First-principles data

Task: estimate the DFT (LDA) result for CaSbS3 (R-3) (remark: doubtful: it includes the strain energy of another functional's geometry).
Answer: E$_{form}$ -0.9 eV atom⁻¹

Task: estimate the hybrid DFT (HSE06) result for CsNbO$_3$ (cesium metaniobate) (P4mm).
Answer: E$_{form}$ -2.6 eV atom⁻¹

Task: estimate the DFT (LDA) result for CaHfCl$_6$ (R$\bar{3}$).
Answer: E$_{form}$ -2.4 eV atom⁻¹

Task: estimate the DFT (PBEsol) result for Ge$_2$Sn$_4$Se$_5$Te (P3m1).
Answer: E$_{form}$ -0.3 eV atom⁻¹